Formula, Space group, System, Functional, V/N [Å3/atom]
VCaRbI2Cl4, C2, no spin, GGA-PBEsol, 32.8